Computed values

the aqueous oxidation of the Ge-Si bond of GeH(SiH3)2-SiH3 (a cluster model of SiGe) by peracetic acid (3 further explicit waters, etchant at 1 mol/L, one-step oxidation) was studied in ωB97M-V/SMD//B3LYP-D4 (remark: this method missed its lab check; ωB97M-V's barriers for Ge and SiGe are far above those from measured etch rates), where its ZPE correction to the activation free energy at 25 °C equals -0.8 kJ mol⁻¹ and its thermal enthalpy correction to ΔG‡ (excluding ZPE) at 25 °C equals -0.8 kJ mol⁻¹.
Within LAK on r2SCAN geometries, Re-doped InGaZnO4 (R3m, 11.1% of In sites substituted, 1.4×10²¹ cm⁻³) (crystal with Ga and Zn in separate layers, periodic array of neutral dopants, at the undoped r2SCAN lattice, no spin-orbit coupling) (remark: not checked against measurements) is found to have a rigid-band EF − E_CBM of the pure host at equal electron concentration of 1.309 eV and a Fermi-level DOS of the undoped crystal in the rigid-band approximation (RBA) at the same electron density n of 2.1e+21 per eV per cm³.
Sn on P's site in zinc-blende GaP (F-43m) (charge +1, spin 1, about C3v symmetry, nucleus: P with 4 Ga at 2.35 to 2.36 Å, 7.72 Å from the atom with the most spin, mean of 6 alike) was studied in PBEsol on HSE06 geometries (remark: the ground state is unsure; the isotropic part lacks core polarization; in a test radical the isotropic part was over 25% off the all-electron value), where its isotropic component of the phosphorus-31 hyperfine tensor equals 6.25 MHz and its ³¹P anisotropic hyperfine coupling constant b (A∥ = a + 2b) equals 5.06 MHz.
Within transition-state theory on rev-vdW-DF2//r2SCAN+rVV10, the etch step (*Si)3SiH + NF2(g) → (*Si)3Si• + NHF2(g) (NF2• taking H) on H-terminated Si(111) (one H per surface Si atom) (1.15 nm² cell) (remark: r2SCAN+rVV10 missed its lab check on barriers; semilocal DFT tends to lower or remove radicals' barriers) is found to have a base-10 logarithm of the reaction rate in s⁻¹ per unoccupied site, starting from the gaseous reactant at 1 Torr and 25 °C of -0.5, a base-10 logarithm of the reaction rate in s⁻¹ per unoccupied site, starting from the gaseous reactant at 1 Torr and 250 °C of 0.8, a base-10 logarithm of the reaction rate in s⁻¹ per unoccupied site, starting from the gaseous reactant at 1 Torr and 600 °C of 1.7 and a log10(k/s⁻¹) for barrier crossing from the adsorbed state at 25 °C of 8.1.
Within ωB97M-V/SMD//B3LYP-D4 with 12 explicit outer waters, the reaction of [Ce(SO4)(H2O)7]²⁺ with SO4²⁻ in water to give [Ce(SO4)2(H2O)5] and 2 H2O (ligand, in any protonation state: sulfate) (remark: this method missed its lab check; the method's mean absolute error on like measurements is 2.5 log units) is found to have a log10 of the association constant at 25 °C of 7.0 and a ΔrG⦵(25 °C) of -40.2 kJ mol⁻¹.
Within r2SCAN+rVV10, the reaction Ge-S + HBr → Ge-Br + H-S of one molecule with one Ge-S bond in GeS2 in non-crystalline form (at one 2.27 Å bond picked as typical, with the attacked Ge bonded to 4 S, and the leaving S to 2 Ge at an angle of 82° to the bond, in the product) (remark: a learned potential made the glass) is found to have a Bader atomic charge Q of the attacked germanium centre of 1.39 e, a Bader effective charge of the departing S atom of -0.31 e, a net atomic charge of the molecule's Br from Bader analysis of -0.44 e and a q_Bader(transferred H) of -0.01 e.
Within HSE06 on r2SCAN geometries, a Ga atom (bonded to 5 O; 2.89 Å from the defect) at interstitial H (charge +1; as a hydroxyl; nearest metals In at 2.5 Å, In at 2.6 Å, Ga at 2.9 Å, In at 3.2 Å and In at 3.5 Å) in low-density amorphous InGaZnO4 (5.53 g/cm³) (remark: such values missed their lab check; a learned potential made the glass) is found to have a NQCC C_Q for Ga-71 of 5.9 MHz.
An O atom (neighbours Ga at 1.87 Å (which has 5 O), Ga at 2.10 Å (5 O), In at 2.14 Å (6 O), In at 2.26 Å (5 O); 2.49 Å from the defect) at an O vacancy with one H 2.3 Å away (charge -1; as H on metal; the missing O was bonded to 1 In and 3 Ga; the metals nearest to the vacant site are Ga at 1.6 Å, Ga at 1.7 Å, Ga at 2.3 Å, In at 2.7 Å and Ga at 3.3 Å) in non-crystalline In-Ga oxide of metal composition In:Ga = 1:2 was studied in DFT (r2SCAN) (remark: such values missed their lab check; a learned potential made the glass; metals trap two of the electrons, and in HSE06 such forms are almost never as stable as charge +1), where its ¹⁷O quadrupole coupling constant (C_Q) equals -2.53 MHz and its quadrupolar asymmetry equals 0.14.
Within LC-ωPBE-D3(BJ)/SMD//B3LYP-D4, Si–O bond cleavage in Si(OH)3-OGa(OH)2(H2O) (gallium silicate cluster model) by H3PO4 in aqueous solution (3 further explicit waters, etchant at 1 mol/L, associative path) (remark: this method missed its lab check; the change with temperature is unreliable; the metal has fewer neighbors than in many solids, so may react far more easily than its film; the metal may hold too few waters; forms with a further bridge, which can be much lower, were left out) is found to have a base-10 logarithm of the per-bond Eyring rate in s⁻¹ at 80 °C and an etchant concentration of 1 mol L⁻¹ of 3.6 and a base-10 logarithm of the per-bond Eyring rate in s⁻¹ at 160 °C and an etchant concentration of 1 mol L⁻¹ of 3.3.
Within r2SCAN+rVV10, the etch step (*N)Si(OH)3 + H2O(g) → *NH + Si(OH)4(g) (H2O breaking the last Si-N back bond, with a neighbouring group of the surface as the proton's relay; once the site has reacted with 2 H2O) on amorphous Si3N4 functionalized with NH2 (4.3/nm²) and NH (4.3/nm²) (at the Si that starts bonded to O at 1.62, O at 1.64, O at 1.64 and N at 1.75 Å, whose 1.75 Å bond breaks, 1.16 nm² cell) (remark: one patch of a glass that a learned potential made; one site of one small amorphous model; the surface is metastable, as it has a lower form) is found to have a highest occupied level of the slab relative to the vacuum level before reaction of -5.31 eV and a lowest unoccupied level of the slab relative to the vacuum level before reaction of -1.26 eV.
Within r2SCAN+rVV10, (001)-oriented polar orthorhombic Hf0.5Zr0.5O2 (space group Pca2_1) between short-circuited oxygen-terminated RuO2(100) electrodes (8 cation planes thick, ordered alloy, rutile RuO2 strained to fit the film, abrupt single-domain model, polarization counted from cubic fluorite, with 1/2 H added for each outermost cation at its top interface, polarized toward the top interface) (remark: not checked against measurements; an electrode reconstructed; sensitive to spin) is found to have a mid-film electric displacement of 35.3 μC/cm².
The N_O–Al_Ge complex in rutile GeO2 (P42/mnm) (charge +1, spin 1/2, about C1 symmetry, nucleus: O with 3 Ge at 1.85 to 1.92 Å, 2.5 Å from the atom with the most spin) was studied in r2SCAN on HSE06 geometries (remark: this charge is never the stable one; in a test radical the isotropic part was over 25% off the all-electron value), where its isotropic hyperfine interaction with the oxygen-17 nucleus equals -5.61 MHz and its uniaxial hyperfine constant b of the oxygen-17 nucleus (A∥ = a + 2b) equals -3.76 MHz.
Interstitial beryllium (Be_i) diffusion in AlCTi2 (P63/mmc) was studied in optB86b-vdW on r2SCAN geometries (remark: not checked against measurements), where its barrier to migration parallel to the (001) plane equals 0.76 eV, its upper bound on the barrier to 3D long-range migration, Em equals 3.94 eV and its dissolution energy of Be at the rate-limiting saddle point (reference: bulk beryllium) equals 1.09 eV.
The recoil ejection of HfS from the surface of reconstructed m-HfO2(001), clean until 0.9 O per nm² were replaced by S (kick along the outward normal to the group HfS as a whole with ligands that it shared with its neighbours, which has 5 Hf-O and 2 S-Hf bonds to the surface and whose Hf lies 0.88 Å below the highest atom, 1.06 nm² cell at 0 K) was studied in RPBE on r2SCAN geometries (remark: not checked against measurements), where its neutral HfS removal energy at frozen geometry equals 20.48 eV.
The C_O–As_Si complex in quartz (O2Si) (P3221) (net spin 2 μB at charge +3 and 1 μB at charge +2, in a metastable form at charge +2) was studied in DFT (r2SCAN) (remark: it has rearranged away from the named sites; one charge is never the lowest (negative U); the same atoms are lower as another defect; the spin is unsure; the pair isn't bound at some charges; an unsure charge correction; such values missed their lab check), where its luminescence band width at 0 K for capture of an electron by the defect with charge +3 equals 0.61 eV.
The Y_Al–Hf_Al complex in AlN (charge -1, spin 1, about Cs symmetry, nucleus: Al with 4 N at 1.80 to 1.92 Å, 3.27 Å from the atom with the most spin, mean of 2 alike) was studied in DD-PBE0 on HSE06 geometries (remark: the isotropic part lacks core polarization), where its ²⁷Al isotropic hyperfine coupling constant equals 17.2 MHz and its ²⁷Al anisotropic hyperfine constant b (A∥ = a + 2b) equals 0.87 MHz.